Computed values

Crystal; Space group; Theory; Result
Sn2IF3; C222_1, orthorhombic; r²SCAN shifted to the HSE06 gap; "n (E ∥ a, λ = 589 nm) 2.31; refractive index n_b at 589 nm 2.14; refractive index n in the crystallographic c direction at λ = 589 nm 2.30"
PuTa3O10; Fddd, orthorhombic; r²SCAN shifted to the HSE06 gap; "n (E ∥ a, λ = 589 nm) 1.99; refractive index n_b at 589 nm 2.00; refractive index n in the crystallographic c direction at λ = 589 nm 2.13"
Ca6Se5; C2/m, monoclinic; r²SCAN+rVV10 shifted to the HSE06 gap; "n (λ = 589 nm, E at 36° to a) 2.05; principal index of refraction at λ = 589 nm with vibration direction 16° from c 2.49; refractive index n_b at 589 nm 2.56"
Bi2Ge3Te6; R-3m, rhombohedral; r²SCAN+rVV10 shifted to the HSE06 gap; "real part of the refractive index at 589 nm with the electric field perpendicular to c 5.47; refractive index n in the crystallographic c direction at λ = 589 nm 5.83"
Rb5AsS4F2; Amm2, orthorhombic; r²SCAN+rVV10 shifted to the HSE06 gap; "n (E ∥ a, λ = 589 nm) 1.79; refractive index n_b at 589 nm 1.78; refractive index n in the crystallographic c direction at λ = 589 nm 1.79"
YIn(PO4)2; I-4m2, tetragonal; r²SCAN shifted to the HSE06 gap; "real part of the refractive index at 589 nm with the electric field perpendicular to c 1.74; refractive index n in the crystallographic c direction at λ = 589 nm 1.81"
SrSe2; C2/c; r²SCAN+rVV10 shifted to the HSE06 gap; "RI (λ = 589 nm, ⊥ ab plane) 2.22; refractive index n_b at 589 nm 3.35; n (E ∥ a, λ = 589 nm) 5.62"
Ba4FeTa10O30; Imm2; r²SCAN+U shifted to the HSE06 gap; "n (E ∥ a, λ = 589 nm) 2.27; refractive index n_b at 589 nm 2.21; refractive index n in the crystallographic c direction at λ = 589 nm 2.23"
LiMn3F7; Cmcm, orthorhombic; r²SCAN+U shifted to the HSE06 gap; "n (E ∥ a, λ = 589 nm) 1.51; refractive index n_b at 589 nm 1.52; refractive index n in the crystallographic c direction at λ = 589 nm 1.52"
Sc2TiVO6; R3, rhombohedral; r²SCAN+U shifted to the HSE06 gap; "real part of the refractive index at 589 nm with the electric field perpendicular to c 3.61; refractive index n in the crystallographic c direction at λ = 589 nm 3.59"
C11H7ClO3; P-1; r²SCAN+rVV10 shifted to the HSE06 gap; "n (λ = 589 nm, E at 31° to a) 1.52; refractive index for 589 nm light polarised at an angle of 36° to the b-axis 1.98; principal index of refraction at λ = 589 nm with vibration direction 30° from c 2.09"
C10H8ClN3O2; P-1, triclinic; r²SCAN+rVV10 shifted to the HSE06 gap; "n (λ = 589 nm, E at 29° to a) 1.52; refractive index for 589 nm light polarised at an angle of 11° to the b-axis 1.93; principal index of refraction at λ = 589 nm with vibration direction 47° from c 2.78"
PuSeBr; Pmmn, orthorhombic; r²SCAN+rVV10 shifted to the HSE06 gap; "n (E ∥ a, λ = 589 nm) 2.38; refractive index n_b at 589 nm 2.43; refractive index n in the crystallographic c direction at λ = 589 nm 2.17"
K3CuS2; R-3c, rhombohedral; r²SCAN+rVV10 shifted to the HSE06 gap; "real part of the refractive index at 589 nm with the electric field perpendicular to c 1.83; refractive index n in the crystallographic c direction at λ = 589 nm 2.03"
Li2NpBr6; P-31c, trigonal; r²SCAN+rVV10 shifted to the HSE06 gap; "real part of the refractive index at 589 nm with the electric field perpendicular to c 1.97; refractive index n in the crystallographic c direction at λ = 589 nm 1.92"
Zn2AlCr3Se8; R-3m, rhombohedral; r²SCAN shifted to the HSE06 gap; "real part of the refractive index at 589 nm with the electric field perpendicular to c 3.41; refractive index n in the crystallographic c direction at λ = 589 nm 3.43"